crystal, space group, method, result
PuIr2, "Fd-3m, no. 227", r²SCAN, plasma frequency 1.74 eV; rms Fermi velocity 1.40 ×10⁵ m/s; resistivity times mean free path 25.9 ×10⁻¹⁶ Ω m²
Cu2HgF4, "C2/c, no. 15", r²SCAN, plasma frequency 2.68 eV; rms Fermi velocity 3.97 ×10⁵ m/s; resistivity times mean free path 44.5 ×10⁻¹⁶ Ω m²; lowest plasma frequency 0.88 eV; highest plasma frequency 4.47 eV; resistivity times mean free path along best axis 20.4 ×10⁻¹⁶ Ω m²
Sc8Fe2In, "Imm2, no. 44", r²SCAN, plasma frequency 0.99 eV; rms Fermi velocity 0.97 ×10⁵ m/s; resistivity times mean free path 54.1 ×10⁻¹⁶ Ω m²; lowest plasma frequency 0.66 eV; highest plasma frequency 1.17 eV; resistivity times mean free path along best axis 43.4 ×10⁻¹⁶ Ω m²
Mn6GaAl, "P4/mmm, no. 123", r²SCAN, plasma frequency 3.16 eV; rms Fermi velocity 2.89 ×10⁵ m/s; resistivity times mean free path 14.9 ×10⁻¹⁶ Ω m²; lowest plasma frequency 1.61 eV; highest plasma frequency 3.71 eV; resistivity times mean free path along best axis 11.2 ×10⁻¹⁶ Ω m²
Ca6Tc2N6H, "R-3, no. 148", r²SCAN, plasma frequency 1.44 eV; rms Fermi velocity 1.68 ×10⁵ m/s; resistivity times mean free path 41.8 ×10⁻¹⁶ Ω m²; lowest plasma frequency 1.17 eV; highest plasma frequency 1.87 eV; resistivity times mean free path along best axis 26.1 ×10⁻¹⁶ Ω m²
Sr2Pd4PtSn3, "P-4m2, no. 115", r²SCAN, plasma frequency 4.86 eV; rms Fermi velocity 6.26 ×10⁵ m/s; resistivity times mean free path 13.3 ×10⁻¹⁶ Ω m²; lowest plasma frequency 3.53 eV; highest plasma frequency 5.40 eV; resistivity times mean free path along best axis 11.0 ×10⁻¹⁶ Ω m²
Mg3Au2, I4/mmm, r²SCAN, plasma frequency 7.68 eV; rms Fermi velocity 12.4 ×10⁵ m/s; resistivity times mean free path 10.8 ×10⁻¹⁶ Ω m²; lowest plasma frequency 7.44 eV; highest plasma frequency 7.80 eV; resistivity times mean free path along best axis 10.5 ×10⁻¹⁶ Ω m²
Ba3Pt4Sb4, Immm, r²SCAN+rVV10, plasma frequency 3.14 eV; rms Fermi velocity 5.68 ×10⁵ m/s; resistivity times mean free path 30.7 ×10⁻¹⁶ Ω m²; lowest plasma frequency 1.93 eV; highest plasma frequency 4.03 eV; resistivity times mean free path along best axis 21.5 ×10⁻¹⁶ Ω m²